First-principles data

1. rhombohedral AlLaO6SrTi (R3): HSE06 E_form -3.3 eV per atom
2. monoclinic Mg3O10W2 (C2/c): r2SCAN+U E_form -2.4 eV per atom